{"compound": "weberite-type Ba2U2O7", "method": "r2SCAN with the gap of HSE06, with independent particles", "film's extinction coefficient k at 365 nm": 0.00, "film's refractive index n at 365 nm": 2.04}
{"compound": "HoCd3Pb", "space_group": "Imma", "system": "(100) surface", "method": "r2SCAN", "work function [eV]": 3.8}
{"compound": "LiHgPO4", "space_group": "P-421m", "method": "r2SCANh", "computed least direct gap [eV]": 4.10, "density [g/cm³]": 5.90, "energy above competing phases [meV/atom]": -4}
{"compound": "RbCd4As3(10-11) surface", "space_group": "R-3m", "method": "r2SCAN", "surface energy [J/m²]": 0.4}